DFT results

Compound  Symmetry  Functional  Result
NiPtZr$_{4}$  P4/mmm  MACE-MPA-0 (machine-learned potential)  highest zone-centre vibration of the computed cell 219.7 cm⁻¹
Ba3BPO3  P63/mmc  r2SCAN+D3(BJ)  highest zone-centre vibration of the computed cell 1207 cm⁻¹
AgNaC$_{2}$  P$\bar{6}$m2  DFT-HSE06  highest zone-centre vibration of the computed cell 2044 cm⁻¹
AlClIBr  P1  rVV10  highest zone-centre vibration of the computed cell 355.3 cm⁻¹; energy of mixing from AlClBr2 and AlClI2 in the P1 structure 6.956 meV/atom